DFT results

- W$_{2}$S$_{3}$Te (Cm), nanosheet, 3 ML: r2SCAN+D3(BJ) (remark: doubtful) ionization potential 5.87 eV
- magnesium carbodiimide (Pnma), (010) surface plane, 8.1 Å thick layer: HISS ionization potential 6.55 eV
- RhAsS (Pca2$_{1}$), (010) surface plane, 17.3 Å thick layer: revTPSS ionization potential 4.89 eV
- Sn$_{2}$Ge$_{2}$S$_{3}$Se$_{5}$ (Pm), nanosheet, 2 ML: HSE06+D3 (remark: doubtful) ionization potential 6.60 eV
- Na$_{2}$CrF$_{4}$ (P2$_{1}$/c), (010) surface plane, 9.4 Å thick layer: GGA-PBEsol ionization potential 2.73 eV
- Al5P2As2Sb (R3m), (11-20) surface, 6.0 Å film: r²SCAN ionization potential 5.33 eV
- CdZn$_{2}$Se$_{3}$, nanosheet: EV93 ionization potential 5.69 eV
- CaCuAs (I4$_{1}$md), (110) surface plane, 5.8 Å thick layer: r2SCAN+D3(BJ)-ATM+SOC ionization potential 3.98 eV
- chalcopyrite InGaSb$_{2}$, (110) surface plane, 11.2 Å thick layer: HSE03 ionization potential 4.77 eV
- WTi$_{2}$SiC$_{4}$ (P3m1), (11$\bar{2}$0) surface plane, 6.5 Å thick layer: SOGGA ionization potential 3.93 eV
- GeSi$_{2}$ (Pmna), (001) surface plane, H-terminated 8.3 Å slab: HSE06 ionization potential 5.21 eV
- Pb$_{4}$SnSe$_{5}$ (Immm), (100) surface plane, 4.3 Å thick layer: r²SCAN ionization potential 4.86 eV
- Ca$_{3}$Ag$_{2}$F$_{8}$ (P2/m), (100) surface plane, 13.3 Å thick layer: GGA-PBEsol ionization potential 5.53 eV
- BaBi$_{2}$O$_{4}$ (C2/m), nanosheet, 1-layer-thick film: rev-vdW-DF2 ionization potential 4.73 eV
- Cs$_{2}$SnBr$_{4}$I$_{2}$ (I4/mmm), (100) surface plane, 11.9 Å thick layer: r²SCAN ionization potential 6.56 eV
- BaSrCrO$_{4}$ (P2$_{1}$/m), (010) surface plane, 8.7 Å thick layer: HSE06 ionization potential 4.87 eV
- Mg$_{2}$Pb$_{2}$Se$_{3}$Te (P1), (010) surface plane, 8.3 Å thick layer: LDA ionization potential 5.07 eV
- Rb2PdI6 (Fm-3m), (111) surface, 12.8 Å film: r²SCAN ionization potential 5.72 eV
- double perovskite Ba$_{2}$CdTeO$_{6}$, (110) surface plane, 5.9 Å thick layer: r²SCAN ionization potential 5.77 eV
- Sb6S4Te5 (Cm), sheet, 2 layers: HSE06+D3(BJ) (remark: doubtful) ionization potential 5.09 eV
- RbSr$_{2}$TaO$_{5}$ (Immm), (100) surface plane, 8.0 Å thick layer: MS-PBEl ionization potential 3.41 eV
- Ba$_{3}$IrC$_{3}$N$_{3}$ (P6$_{3}$/m), (0001) surface plane, 11.4 Å thick layer: GGA-PBEsol ionization potential 2.06 eV
- Lu$_{2}$TiO$_{5}$ (Cmcm), (001) surface plane, 10.3 Å thick layer: r²SCAN ionization potential 4.63 eV
- Pt2SSe3, sheet: HISS (remark: doubtful) ionization potential 6.73 eV
- MoSTe (Imm2), nanosheet, 1-layer-thick film: TASK ionization potential 5.15 eV
- KHgSe, film, in (001) orientation,, thickness t ≈ 7 Å (ordered-cell indices): optB88-vdW ionization potential 3.43 eV
- Pb5S2I6 (C2/m), sheet, 2 layers: HSE12s ionization potential 6.33 eV
- CdO, (101) film, about 10 Å thick, with Hg for the outermost Cd: GGA-PBEsol ionization potential 5.90 eV
- Cu$_{2}$MoSe$_{4}$, nanosheet: LDA ionization potential 5.45 eV
- HfSnPtSe6 (R3), sheet, 3 layers: optB88-vdW ionization potential 5.90 eV
- cubic Cs$_{2}$NaAlF$_{6}$ (Fm$\bar{3}$m), (110) surface plane, 12.1 Å thick layer: HSE06 ionization potential 8.42 eV
- Hf2Zr2SnS10 (C2/m), sheet, 1 layer: r2SCAN+D3(BJ) ionization potential 6.83 eV